DFT results

A Zn atom (bonded to 5 O; to 4 O without the defect; 3.46 Å from the defect) at interstitial H (charge -1; as H on metal; nearest metals Zn at 1.7 Å, In at 1.9 Å, Zn at 2.7 Å, In at 2.9 Å and Ga at 3.3 Å) in amorphous InGaZnO4 was studied in r²SCAN (remark: such values missed their lab check; a learned potential made the glass; usually not the lowest form at this charge; includes a lasting rearrangement of the glass; the sign means little, as η is near 1), where its zinc-67 quadrupolar coupling C_Q equals 12.4 MHz and its EFG tensor asymmetry equals 0.99.